Simulation summary

The (11-1) surface of Au2SiSe3 in Cc was studied in PBEsol, where its surface energy equals 0.22 J/m2.
Within r²SCAN, Re3BC in Cmcm, #63 is found to have a density of 17.37 g/cm³, an energy above competing phases of 323 meV/atom, a cohesive energy of 7.06 eV/atom and a states at Fermi level of 0.51 per eV per atom.
The (010) surface plane of ThCo intermetallic in Cmcm, #63 (without spin polarization) was studied in r²SCAN, where its work function equals 2.70 eV.
VW2C3 in P63/mmc was studied in r²SCAN, where its energy of formation equals -0.24 eV/atom.
Within r²SCAN, BaCaH4 (barium calcium hydride) in P2_1/m, #11 is found to have an energy of formation of -0.61 eV/atom.
Within HSE06, Sr4As2S in I-42d, #122 is found to have a calculated band gap of 2.13 eV.
Within HSE06, AgInS2 in R-3m is found to have a calculated least direct gap of 0.91 eV and a calculated band gap with spin-orbit coupling of 0.90 eV. As measured, AgInS2 (chalcopyrite, I-42d) has a band gap of 1.9 eV (298 K, low-temperature form). As measured, AgInS2 (tetragonal chalcopyrite-type) has a band gap of 1.87 eV.
Within r²SCAN, MgMo9Zn7Al18Ge in P1, #1 is found to have a net moment of 0.00 μB/atom.